## NiAg3(111) surface [Pm-3m], d_slab = 6.9 Å
GGA-PBE results
mean nearest-neighbor separation: 2.760 Å
slab thickness between the outermost nuclei: 4.674 Å
min. internuclear distance: 2.697 Å

## TiTaRu2 [P4/mmm], (110) surface, 8.7 Å film
GGA-PBEsol results
mean nearest-neighbor separation: 2.606 Å
slab thickness between the outermost nuclei: 6.686 Å
min. internuclear distance: 2.534 Å

## PtNiSi2(100) surface [Pmn21], d_slab = 3.5 Å
GGA-PBE results
mean nearest-neighbor separation: 2.249 Å
slab thickness between the outermost nuclei: 1.794 Å
min. internuclear distance: 2.201 Å

## Co2Al5 [C2/m], (001) surface, 11.9 Å film
LDA results
mean nearest-neighbor separation: 2.398 Å
slab thickness between the outermost nuclei: 10.94 Å
min. internuclear distance: 2.379 Å

## B2NAs(010) surface [Cm], d_slab = 4.2 Å
GGA-PBE results
mean nearest-neighbor separation: 1.586 Å
slab thickness between the outermost nuclei: 2.764 Å
min. internuclear distance: 1.397 Å

## CdGePAs(11-20) surface [R3m], d_slab = 4.1 Å
GGA-PBEsol results
mean nearest-neighbor separation: 2.332 Å
slab thickness between the outermost nuclei: 2.909 Å
min. internuclear distance: 2.235 Å

## MoCr2Ge6(001) surface [C222], d_slab = 20.0 Å
GGA-PBE results
remark: doubtful
mean nearest-neighbor separation: 2.538 Å
slab thickness between the outermost nuclei: 18.15 Å
min. internuclear distance: 2.395 Å

## ordered Zr0.5Ti0.5O2(110) surface [Pmc21], d_slab = 3.6 Å
GGA-PBEsol results
mean nearest-neighbor separation: 1.869 Å
slab thickness between the outermost nuclei: 2.510 Å
min. internuclear distance: 1.826 Å

## yttrium orthoaluminate (YAlO3) [R-3c], (11-20) slab, d_slab = 5.3 Å
GGA-PBEsol results
mean nearest-neighbor separation: 1.910 Å
slab thickness between the outermost nuclei: 4.454 Å
min. internuclear distance: 1.804 Å

## TiAu2(100) surface [I4/mmm], d_slab = 3.4 Å
GGA-PBEsol results
mean nearest-neighbor separation: 2.588 Å
slab thickness between the outermost nuclei: 1.847 Å
min. internuclear distance: 2.588 Å

## Ga2AlP3 [I-4m2], (100) surface, 3.9 Å film
GGA-PBEsol results
mean nearest-neighbor separation: 2.287 Å
slab thickness between the outermost nuclei: 3.388 Å
min. internuclear distance: 2.281 Å

## hexagonal sodium antimonide(0001) surface [P63/mmc], d_slab = 14.3 Å
r²SCAN results
mean nearest-neighbor separation: 3.093 Å
slab thickness between the outermost nuclei: 12.40 Å
min. internuclear distance: 3.068 Å

## NbWMo(11-20) surface [P3m1], d_slab = 11.2 Å
GGA-PBEsol results
mean nearest-neighbor separation: 2.683 Å
slab thickness between the outermost nuclei: 9.050 Å
min. internuclear distance: 2.642 Å

## ScNbSi2(110) surface [Pmn21], d_slab = 9.8 Å
GGA-PBE results
mean nearest-neighbor separation: 2.536 Å
slab thickness between the outermost nuclei: 9.431 Å
min. internuclear distance: 2.407 Å

## NiAs-type chromium antimonide(10-10) surface [P63/mmc], d_slab = 3.4 Å
GGA-PBEsol results
mean nearest-neighbor separation: 2.639 Å
slab thickness between the outermost nuclei: 2.016 Å
min. internuclear distance: 2.639 Å

## CdHgSeTe [R3m], (11-20) surface, 6.7 Å film
GGA-PBEsol results
mean nearest-neighbor separation: 2.652 Å
slab thickness between the outermost nuclei: 5.049 Å
min. internuclear distance: 2.588 Å